compound & case & theory & remark & closest H···N hydrogen-bonding contact, surface O-H as donor [Å] & maximum adsorption-induced N–H bond length change [Å] \\
\hline
NH2 adsorbed on α-cristobalite SiO2(101) with 2.4 OSiMe3 and 2.4 OH per nm² & coverage 0.61 per nm², intact & r²SCAN+rVV10 & one of several forms of this termination; at best metastable, as a reacted form is lower in r2SCAN+rVV10 & 1.70 & -0.004 \\